Computed values

| Formula | System | Functional | Remark | Result |
|---|---|---|---|---|
| splitting of the adsorbed acetylacetonate complex IrO(acac) into surface-bound Ir(acac) and O species on Ir(100) | acac: acetylacetonate | harmonic transition-state theory on rev-vdW-DF2 | this method missed its lab check on barriers | decadic logarithm of the forward rate coefficient in s⁻¹ at 200 °C 5.5; decadic logarithm of the forward rate coefficient in s⁻¹ at 300 °C 6.8; decadic logarithm of the forward rate coefficient in s⁻¹ at 400 °C 7.8; log10(k_rev/s⁻¹) at 300 °C, per site at unit coverages 4.4 |
| SiCl4* → SiCl3* + Cl* on the Si-terminated tetragonal WSi2(112) surface with 4.0 N(CH3)2/nm² preadsorbed | 1.24 nm² surface supercell | harmonic transition-state theory on rev-vdW-DF2 | this method missed its lab check on clean surfaces' barriers; the barrier may be too low, as DFT didn't follow the whole path; may be too fast, as any rise to the separated fragments isn't counted | decadic logarithm of the forward rate coefficient in s⁻¹ at 200 °C 4.4; decadic logarithm of the forward rate coefficient in s⁻¹ at 300 °C 6.0; decadic logarithm of the forward rate coefficient in s⁻¹ at 400 °C 7.1; base-10 logarithm of the reaction probability per incident gas molecule at 300 °C, if not blocked by the layer -7.1 |
| reaction RhCp(CO)2* → Rh(cyclo[CCHCHCHCH])(CO)2* + H* on Rh(111) precovered with 7.6 CO per nm² | 1.57 nm² surface supercell | harmonic transition-state theory on r2SCAN+rVV10//rev-vdW-DF2 | the same calculation in rev-vdW-DF2 missed its lab check on clean surfaces' barriers; the slab's lower magnetic state isn't used; may be too fast, as any rise to the separated fragments isn't counted | decadic logarithm of the forward rate coefficient in s⁻¹ at 200 °C 1.0; decadic logarithm of the forward rate coefficient in s⁻¹ at 300 °C 3.0; decadic logarithm of the forward rate coefficient in s⁻¹ at 400 °C 4.5; base-10 logarithm of the reaction probability per incident gas molecule at 300 °C, if not blocked by the layer 0.0 |
| elementary reaction cyclo[CH(SiH3)CHCHCHCH]_ads → cyclo[CH(SiH2)CHCHCHCH]_ads + H_ads over Si-terminated ZrSi2(021) (axis setting c < a < b) | - | harmonic transition-state theory on optB88-vdW//rev-vdW-DF2 | the same calculation in rev-vdW-DF2 missed its lab check on barriers; the barrier may be too low, as DFT didn't follow the whole path | decadic logarithm of the forward rate coefficient in s⁻¹ at 200 °C 6.3; decadic logarithm of the forward rate coefficient in s⁻¹ at 300 °C 7.3; decadic logarithm of the forward rate coefficient in s⁻¹ at 400 °C 8.0; log10(k_rev/s⁻¹) at 300 °C, per site at unit coverages 2.0; log10 of the probability of reaction per surface impingement from the gas at 300 °C -0.1 |
| reaction HI* → H* + I* on Si-terminated MnP-type RhSi(011) (axes b < a < c) precovered with 8.8 I per nm² | 1.58 nm² surface supercell | harmonic transition-state theory on rev-vdW-DF2 | this method missed its lab check on clean surfaces' barriers; the barrier may be too high, as the path starts above the reactants' lowest state; the barrier may be too low, as DFT didn't follow the whole path | decadic logarithm of the forward rate coefficient in s⁻¹ at 200 °C 1.5; decadic logarithm of the forward rate coefficient in s⁻¹ at 300 °C 3.3; decadic logarithm of the forward rate coefficient in s⁻¹ at 400 °C 4.5; base-10 logarithm of the reaction probability per incident gas molecule at 300 °C, if not blocked by the layer -8.8 |
| *CH3N(CH)CH2 → *CH3NCH2 + *CH on the Al-terminated (10-11) facet of Ni2Al3 | - | harmonic transition-state theory on optB88-vdW//rev-vdW-DF2 | the same calculation in rev-vdW-DF2 missed its lab check on barriers | decadic logarithm of the forward rate coefficient in s⁻¹ at 200 °C 4.3; decadic logarithm of the forward rate coefficient in s⁻¹ at 300 °C 6.0; decadic logarithm of the forward rate coefficient in s⁻¹ at 400 °C 7.2; log10(k_rev/s⁻¹) at 300 °C, per site at unit coverages -8.0 |
| CH4* → CH3* + H* on a CoSi(100) slab (Co/Si-terminated) with a preadsorbed CH3 coverage of 6.8 nm⁻² | 1.17 nm² surface supercell | harmonic transition-state theory on optB88-vdW//rev-vdW-DF2 | the same calculation in rev-vdW-DF2 missed its lab check on clean surfaces' barriers | decadic logarithm of the forward rate coefficient in s⁻¹ at 200 °C -0.5; decadic logarithm of the forward rate coefficient in s⁻¹ at 300 °C 1.3; decadic logarithm of the forward rate coefficient in s⁻¹ at 400 °C 2.7; base-10 logarithm of the reaction probability per incident gas molecule at 300 °C, if not blocked by the layer -9.9 |
| surface reaction Ta(NH2)Br5(ads) → Ta(HBr)(NH)Br4(ads) on N-terminated ε-TaN(10-11) | - | harmonic transition-state theory on optB88-vdW//rev-vdW-DF2 | the same calculation in rev-vdW-DF2 missed its lab check on barriers; only an estimate, as no saddle converged | decadic logarithm of the forward rate coefficient in s⁻¹ at 200 °C -0.4; decadic logarithm of the forward rate coefficient in s⁻¹ at 300 °C 2.1; decadic logarithm of the forward rate coefficient in s⁻¹ at 400 °C 3.8 |
| reaction Mo((CH3)3CN)2(N(CH3)2)2* → Mo(CH3C(CH2)(CH3)N)((CH3)3CN)(N(CH3)2)2* + H* on Si-terminated tetragonal MoSi2(112) precovered with 4.8 H per nm² | 1.65 nm² surface supercell | harmonic transition-state theory on rev-vdW-DF2 | this method missed its lab check on clean surfaces' barriers; may be too fast, as any rise to the separated fragments isn't counted | decadic logarithm of the forward rate coefficient in s⁻¹ at 200 °C -4.5; decadic logarithm of the forward rate coefficient in s⁻¹ at 300 °C -1.5; decadic logarithm of the forward rate coefficient in s⁻¹ at 400 °C 0.7; base-10 logarithm of the reaction probability per incident gas molecule at 300 °C, if not blocked by the layer -1.2 |
| HI* dissociation into H* and I* on N(CH3)2-covered Mo(110) (N(CH3)2 coverage 4.5 nm⁻²) | 1.12 nm² surface supercell | harmonic transition-state theory on RPBE//rev-vdW-DF2 | the layer rearranges into a higher form than its reference, and a lower one may exist; the saddle is mainly another motion than the bond's breaking; the reactant is unbound in this method, so this means little | decadic logarithm of the forward rate coefficient in s⁻¹ at 200 °C 9.7; decadic logarithm of the forward rate coefficient in s⁻¹ at 300 °C 10.3; decadic logarithm of the forward rate coefficient in s⁻¹ at 400 °C 10.7 |
| reaction Ni(CH2CHCH2)* → Ni* + CH2CHCH2* on Si-terminated NiSi2(111) precovered with 15.6 Ni per nm² | 1.15 nm² surface supercell | harmonic transition-state theory on r2SCAN+rVV10//rev-vdW-DF2 | the same calculation in rev-vdW-DF2 missed its lab check on clean surfaces' barriers; the saddle has no imaginary mode on a rigid slab; DFT didn't follow the whole path | decadic logarithm of the forward rate coefficient in s⁻¹ at 200 °C -0.3; decadic logarithm of the forward rate coefficient in s⁻¹ at 300 °C 1.8; decadic logarithm of the forward rate coefficient in s⁻¹ at 400 °C 3.3; log10(k_rev/s⁻¹) at 300 °C, per site at unit coverages 7.3 |
| loss of one O atom from adsorbed MoO2Br to the surface, forming MoOBr* and O*, on Si-terminated Mo5Si3(110) | - | harmonic transition-state theory on optB88-vdW//rev-vdW-DF2 | the same calculation in rev-vdW-DF2 missed its lab check on barriers; the barrier may be far too high, as the top wasn't joined to the reactant; no saddle, as the path falls straight to the products | decadic logarithm of the forward rate coefficient in s⁻¹ at 200 °C 9.0; decadic logarithm of the forward rate coefficient in s⁻¹ at 300 °C 9.8; decadic logarithm of the forward rate coefficient in s⁻¹ at 400 °C 10.3; log10(k_rev/s⁻¹) at 300 °C, per site at unit coverages 6.2 |
| Al(C2H5)3* ⟶ Al(C2H5)2* + C2H5* on Al/Ir-terminated IrAl(110) with a PF3 areal density of 2.9 per nm² | 1.02 nm² surface supercell | harmonic transition-state theory on optB88-vdW//rev-vdW-DF2 | the same calculation in rev-vdW-DF2 missed its lab check on clean surfaces' barriers; a bond is so stretched that an adsorbate may be little more than its pieces; an adsorbed state may be short-lived; it may split as it lands; the barrier may be far too high, as the path may not begin at the reactant's lowest pose; the saddle has no imaginary mode on a rigid slab; may be too fast, as any rise to the separated fragments isn't counted | decadic logarithm of the forward rate coefficient in s⁻¹ at 200 °C 8.9; decadic logarithm of the forward rate coefficient in s⁻¹ at 300 °C 9.5; decadic logarithm of the forward rate coefficient in s⁻¹ at 400 °C 10.0 |
| breakdown of surface-bound SiH3SiH2SiH2 to adsorbed SiH3SiH2 and SiH2 fragments on (010)-oriented ScSi (Sc/Si surface termination, unit cell edges c < a < b) | - | harmonic transition-state theory on r2SCAN+rVV10//rev-vdW-DF2 | the same calculation in rev-vdW-DF2 missed its lab check on barriers; an adsorbate has partly split | decadic logarithm of the forward rate coefficient in s⁻¹ at 200 °C 5.5; decadic logarithm of the forward rate coefficient in s⁻¹ at 300 °C 6.9; decadic logarithm of the forward rate coefficient in s⁻¹ at 400 °C 7.8 |
| conversion of the ring species cyclo[C(CH2CH2)CHCHCHCH]* to cyclo[C(CHCH2)CHCHCHCH]* with release of H* onto Al/Ru-terminated RuAl(110) | - | harmonic transition-state theory on optB88-vdW//rev-vdW-DF2 | the same calculation in rev-vdW-DF2 missed its lab check on barriers | decadic logarithm of the forward rate coefficient in s⁻¹ at 200 °C 10.6; decadic logarithm of the forward rate coefficient in s⁻¹ at 300 °C 10.9; decadic logarithm of the forward rate coefficient in s⁻¹ at 400 °C 11.2; log10(k_rev/s⁻¹) at 300 °C, per site at unit coverages 4.8 |
| HCHO* → CH2* + O* on Ru(0001) precovered with 2.0 CH2CHCHCH2/nm² | 1.02 nm² surface supercell | harmonic transition-state theory on rev-vdW-DF2 | this method missed its lab check on clean surfaces' barriers | decadic logarithm of the forward rate coefficient in s⁻¹ at 200 °C 3.1; decadic logarithm of the forward rate coefficient in s⁻¹ at 300 °C 4.9; decadic logarithm of the forward rate coefficient in s⁻¹ at 400 °C 6.2; log10(k_rev/s⁻¹) at 300 °C, per site at unit coverages -3.4 |
| loss of one H atom from adsorbed CH3CH(CH3)CH3 to the surface, forming CH3CH(CH2)CH3* and H*, on Al-terminated NiAl(100) | - | harmonic transition-state theory on rev-vdW-DF2 | this method missed its lab check on barriers | decadic logarithm of the forward rate coefficient in s⁻¹ at 200 °C 2.9; decadic logarithm of the forward rate coefficient in s⁻¹ at 300 °C 4.4; decadic logarithm of the forward rate coefficient in s⁻¹ at 400 °C 5.6; log10(k_rev/s⁻¹) at 300 °C, per site at unit coverages -0.7; log10 of the probability of reaction per surface impingement from the gas at 300 °C -7.6 |
| Si2H6* dissociation into SiH3SiH2* and H* on Si-terminated CoSi2(111) with 9.9 preadsorbed Cl atoms per nm² | 1.12 nm² surface supercell | harmonic transition-state theory on rev-vdW-DF2 | this method missed its lab check on clean surfaces' barriers; the surface itself rearranges; the layer has a lower arrangement that the search missed; the layer rearranges into a higher form than its reference, and a lower one may exist; may include a further rebuilding of the surface; a lower path may have been missed | decadic logarithm of the forward rate coefficient in s⁻¹ at 200 °C -7.9; decadic logarithm of the forward rate coefficient in s⁻¹ at 300 °C -4.6; decadic logarithm of the forward rate coefficient in s⁻¹ at 400 °C -2.3 |
| reaction cyclo[CH2CH2CH2CH2CH]* → cyclo[CH2CH2CH2CHCH]* + H* on Al/Cu-terminated θ-CuAl2(101) | - | harmonic transition-state theory on RPBE//rev-vdW-DF2 | - | decadic logarithm of the forward rate coefficient in s⁻¹ at 200 °C 2.6; decadic logarithm of the forward rate coefficient in s⁻¹ at 300 °C 4.3; decadic logarithm of the forward rate coefficient in s⁻¹ at 400 °C 5.6; log10(k_rev/s⁻¹) at 300 °C, per site at unit coverages 5.8 |
| reaction SiH3CH3* → CH3* + SiH3* on Si-terminated PtSi(011) (axes b < a < c) precovered with 4.4 PF3 per nm² | 1.58 nm² surface supercell | harmonic transition-state theory on optB88-vdW//rev-vdW-DF2 | the same calculation in rev-vdW-DF2 missed its lab check on clean surfaces' barriers; the layer rearranges into a lower form than its reference; counts from the reactant's rearranged layer; the search may have missed a lower arrangement of the layer | decadic logarithm of the forward rate coefficient in s⁻¹ at 200 °C -3.8; decadic logarithm of the forward rate coefficient in s⁻¹ at 300 °C -1.3; decadic logarithm of the forward rate coefficient in s⁻¹ at 400 °C 0.4 |
| Al(CH3)3(ads) → Al(CH3)2(ads) + CH3(ads) on the Al-terminated (110) surface of Al3Ta at a N(CH3)2 precoverage of 3.6 nm⁻² | 1.4 nm² surface supercell | harmonic transition-state theory on rev-vdW-DF2 | this method missed its lab check on clean surfaces' barriers; it may split as it lands; the saddle has no imaginary mode on a rigid slab; the layer rearranges into a higher form than its reference, and a lower one may exist; the barrier may be too low, as DFT didn't follow the whole path; the saddle is mainly another motion than the bond's breaking | decadic logarithm of the forward rate coefficient in s⁻¹ at 200 °C 0.9; decadic logarithm of the forward rate coefficient in s⁻¹ at 300 °C 2.4; decadic logarithm of the forward rate coefficient in s⁻¹ at 400 °C 3.5 |
| Zr(CH3)* → Zr(CH2)* + H* on the Al-terminated D0₂₃ ZrAl3(110) surface | - | harmonic transition-state theory on optB88-vdW//rev-vdW-DF2 | the same calculation in rev-vdW-DF2 missed its lab check on barriers; the barrier may be too low, as DFT didn't follow the whole path | decadic logarithm of the forward rate coefficient in s⁻¹ at 200 °C 2.3; decadic logarithm of the forward rate coefficient in s⁻¹ at 300 °C 3.8; decadic logarithm of the forward rate coefficient in s⁻¹ at 400 °C 4.8; log10(k_rev/s⁻¹) at 300 °C, per site at unit coverages 7.0 |
| loss of H from Mo(N(CH3)2)3(NH3)* to give Mo(N(CH3)2)3(NH2)* + H* on Mo/N-terminated β-Mo2N(001) | - | harmonic transition-state theory on RPBE//rev-vdW-DF2 | the barrier may be too low, as DFT didn't follow the whole path | decadic logarithm of the forward rate coefficient in s⁻¹ at 200 °C 0.0; decadic logarithm of the forward rate coefficient in s⁻¹ at 300 °C 2.1; decadic logarithm of the forward rate coefficient in s⁻¹ at 400 °C 3.5; log10(k_rev/s⁻¹) at 300 °C, per site at unit coverages -8.0 |
| Si3H8* → SiH3SiHSiH3* + H* step on Si-terminated TaSi2(10-12) at a CH3O precoverage of 7.9 nm⁻² | 1.53 nm² surface supercell | harmonic transition-state theory on rev-vdW-DF2 | this method missed its lab check on clean surfaces' barriers; the surface itself rearranges; the layer rearranges into a lower form than its reference; an adsorbed state may be short-lived; it may split as it lands; the layer has a lower arrangement that the search missed; counts from the reactant's rearranged layer; the top may be too high, as its layer is in a higher form than the reactant's; the search may have missed a lower arrangement of the layer; may include a further rebuilding of the surface; getting through the layer probably has a higher barrier; only an estimate, as no saddle converged; further bonds break past the saddle | decadic logarithm of the forward rate coefficient in s⁻¹ at 200 °C -5.0; decadic logarithm of the forward rate coefficient in s⁻¹ at 300 °C -2.4; decadic logarithm of the forward rate coefficient in s⁻¹ at 400 °C -0.6 |